First-principles data

Y2IrCu in P21/m / r2SCAN / absorption of a small sphere in water (400 to 700 nm): 16 μm²/μm³ / absorption of a small sphere in water (700 to 1350 nm): 6.2 μm²/μm³
MgPRu in #189 / r2SCAN / absorption of a small sphere in water (400 to 700 nm): 15 μm²/μm³ / absorption of a small sphere in water (700 to 1350 nm): 5.6 μm²/μm³
AgBTi in #166 / r2SCAN / absorption of a small sphere in water (400 to 700 nm): 20 μm²/μm³ / absorption of a small sphere in water (700 to 1350 nm): 3.7 μm²/μm³
La2Te4Y in #74 / r²SCAN+rVV10 / absorption of a small sphere in water (400 to 700 nm): 8.3 μm²/μm³ / absorption of a small sphere in water (700 to 1350 nm): 7.0 μm²/μm³
AgCSc2Y in #123 / r2SCAN / absorption of a small sphere in water (400 to 700 nm): 16 μm²/μm³ / absorption of a small sphere in water (700 to 1350 nm): 7.0 μm²/μm³
AuCTa2 in #166 / r2SCAN / absorption of a small sphere in water (400 to 700 nm): 14 μm²/μm³ / absorption of a small sphere in water (700 to 1350 nm): 5.3 μm²/μm³
CuPd2Zr2 in #127 / r2SCAN / absorption of a small sphere in water (400 to 700 nm): 14 μm²/μm³ / absorption of a small sphere in water (700 to 1350 nm): 6.0 μm²/μm³
Ca2Ni3RhGa4 in P-4m2 / r2SCAN / absorption of a small sphere in water (400 to 700 nm): 24 μm²/μm³ / absorption of a small sphere in water (700 to 1350 nm): 4.4 μm²/μm³
Ag2In3Mg3Rh in #189 / r2SCAN / absorption of a small sphere in water (400 to 700 nm): 13 μm²/μm³ / absorption of a small sphere in water (700 to 1350 nm): 4.3 μm²/μm³
P2Rh in #58 / r2SCAN / absorption of a small sphere in water (400 to 700 nm): 6.8 μm²/μm³ / absorption of a small sphere in water (700 to 1350 nm): 3.3 μm²/μm³
Ca2RhSi2 in #12 / r2SCAN / absorption of a small sphere in water (400 to 700 nm): 18 μm²/μm³ / absorption of a small sphere in water (700 to 1350 nm): 7.2 μm²/μm³
Al2Mg9Sr in #141 / r2SCAN / absorption of a small sphere in water (400 to 700 nm): 8.5 μm²/μm³ / absorption of a small sphere in water (700 to 1350 nm): 2.4 μm²/μm³